crystal & space group & functional & E$_{f}$ [eV/atom] \\
\hline
Cs2LiGaP2 & No. 72 & rev-vdW-DF2 & -0.59 \\